With PBEsol on r²SCAN geometries, we obtain for an added Pd atom in a-TaC (largest interstitial voids as initial sites, relaxed, arithmetic mean over sites) (remark: the same calculation in r2SCAN missed its lab check; a learned potential made the glass; the glass settled further at some sites; some hops end in hardly any well; single hops understate the barrier to diffusion) a min Em (single hop) of 1.79 eV and a solution energy at the easiest hop's saddle against bulk Pd of 0.99 eV.

Calculations on an O atom (neighbours Ga at 1.91 Å (which has 4 O), Zn at 2.02 Å (4 O), In at 2.18 Å (4 O), In at 2.21 Å (5 O); 3.13 Å from the defect) at an O vacancy with one H 3.1 Å away (charge 0; as H on metal; the missing O was bonded to 1 In, 1 Ga and 1 Zn; the metals nearest to the vacant site are In at 1.7 Å, Zn at 2.2 Å, Zn at 3.2 Å, In at 3.4 Å and Ga at 3.4 Å) in amorphous InGaZnO4 of low density (4.75 g/cm³) with DFT-r2SCAN (remark: not checked against measurements; a learned potential made the glass; this form is never the stable one in HSE06) yield a ¹⁷O isotropic hfcc of -63.5 MHz, a ¹⁷O hyperfine coupling Axx (smallest-magnitude principal value) of -52.5 MHz, an oxygen-17 principal hyperfine parameter A of intermediate magnitude of -52.9 MHz and a principal value of A(¹⁷O) with the largest magnitude of -85.1 MHz.

Calculations on COOH on EtCp-precovered Mo(110) (2.3 EtCp/nm²) (supercell area of 1.75 nm²) with optB88-vdW//rev-vdW-DF2 (remark: the same calculation in rev-vdW-DF2 missed its lab check on clean surfaces) yield a formation energy referenced to gas-phase H2O, CH4 and H2 of 0.76 eV.

With r²SCAN+rVV10, we obtain for the reaction Al-N + NH3 → Al-NH2 + H-N of one molecule with one Al-N bond in Al3O3N in non-crystalline form (at one 1.88 Å bond picked for a low transition state and for a low product, with the attacked Al bonded to 4 O and 1 N, and the leaving N to 4 Al at angles of 89°, 109° and 110° to the bond) (remark: barely checked against measurements; a learned potential made the glass; other bonds change too; probably about 0.2 eV too low, to judge by coupled cluster on molecules; the search is unsure in glasses with a metal; includes the molecule's move from another atom, where it may react more easily; the attacked bond doesn't fully break) an ETS − E(lowest state of the molecule beside the bond) of 0.85 eV.